compound & symmetry & functional & result \\
\hline
Tl$_3$BrF$_2$ & P2$_1$/m & r2SCAN+rVV10 & nearest neighbours (Tl–F) 2.43 Å; nearest neighbours (Tl–Br) 3.13 Å \\
PbTl$_6$Br$_8$ & R-3 & r2SCAN+rVV10 & nearest neighbours (Pb–Br) 3.01 Å; nearest neighbours (Tl–Br) 3.24 Å \\